DFT results

Calculations on an uncharged 180° domain wall in an NbOI2-type monolayer of NbOBr2 (at +4% strain along the metal-oxygen chain axis with the other axis held, started within a pair of chains, two walls per 2 cells) with r²SCAN+rVV10 (remark: not checked against measurements; the wall may be at a saddle, and functionals differ widely) yield a domain-wall energy per unit length (negative when stripes are favoured) of 2.81 meV/Å and a peak polar displacement between the walls normalised to that of the uniformly polarised layer of 0.99.
With DFT-PBEsol, we obtain for an uncharged 180° domain wall in a CuInP2S6-type monolayer of CuInP2Se6 (started between two rows of mobile ions, two walls per 2 cells) (remark: not checked against measurements; the wall may be at a saddle, and functionals differ widely) a domain-wall energy per unit length (negative when stripes are favoured) of 1.08 meV/Å and a peak polar displacement between the walls normalised to that of the uniformly polarised layer of 0.99.
With r²SCAN+rVV10, we obtain for an uncharged 180° domain wall in an SnS-type monolayer of GeS (started on a row with an upper metal, two walls per 10 cells) (remark: not checked against measurements; the wall may be at a saddle, and functionals differ widely) a domain-wall energy per unit length (negative when stripes are favoured) of 224.38 meV/Å, a wall width (from the steepest gradient between rows) of 4.2 Å and a peak polar displacement between the walls normalised to that of the uniformly polarised layer of 1.08.
Calculations on an uncharged 180° domain wall in an SnS-type monolayer of GeSe (started between two rows, two walls per 6 cells) with r²SCAN+rVV10 (remark: not checked against measurements; the wall may be at a saddle, and functionals differ widely) yield a domain-wall energy per unit length (negative when stripes are favoured) of 163.11 meV/Å and a peak polar displacement between the walls normalised to that of the uniformly polarised layer of 1.01.
Calculations on an uncharged 180° domain wall in an NbOI2-type monolayer of NbOI2 (at +4% strain along the metal-oxygen chain axis with the other axis held, started within a pair of chains, two walls per 4 cells) with DFT-PBEsol (remark: not checked against measurements; the wall may be at a saddle, and functionals differ widely) yield a domain-wall energy per unit length (negative when stripes are favoured) of 1.78 meV/Å, a wall width (from the steepest gradient between rows) of 3.1 Å and a peak polar displacement between the walls normalised to that of the uniformly polarised layer of 1.
With DFT-PBEsol, we obtain for an uncharged 180° domain wall in an NbOI2-type monolayer of NbOCl2 (started between two pairs of chains, two walls per 4 cells) (remark: not checked against measurements; the wall may be at a saddle, and functionals differ widely) a domain-wall energy per unit length (negative when stripes are favoured) of 0.33 meV/Å, a wall width (from the steepest gradient between rows) of 3.8 Å and a peak polar displacement between the walls normalised to that of the uniformly polarised layer of 1.
Calculations on an uncharged 180° domain wall in a CuInP2S6-type monolayer of CuInP2S6 (at +4% biaxial strain, started between two rows of mobile ions, two walls per 2 cells) with r²SCAN+rVV10 (remark: not checked against measurements; the wall may be at a saddle, and functionals differ widely) yield a domain-wall energy per unit length (negative when stripes are favoured) of -14.19 meV/Å and a peak polar displacement between the walls normalised to that of the uniformly polarised layer of 1.03.
With r²SCAN+rVV10, we obtain for an uncharged 180° domain wall in an SnS-type monolayer of SnS (at +4% strain along the armchair axis with the other axis held, started between two rows, two walls per 10 cells) (remark: not checked against measurements; the wall may be at a saddle, and functionals differ widely) a domain-wall energy per unit length (negative when stripes are favoured) of 77.77 meV/Å, a wall width (from the steepest gradient between rows) of 2.9 Å and a peak polar displacement between the walls normalised to that of the uniformly polarised layer of 1.02.
With r²SCAN+rVV10, we obtain for an uncharged 180° domain wall in an SnS-type monolayer of SnSe (at +2% strain along the armchair axis with the other axis held, started on a row with an upper metal, two walls per 10 cells) (remark: not checked against measurements; the wall may be at a saddle, and functionals differ widely) a domain-wall energy per unit length (negative when stripes are favoured) of 61.11 meV/Å, a wall width (from the steepest gradient between rows) of 6.7 Å and a peak polar displacement between the walls normalised to that of the uniformly polarised layer of 0.99.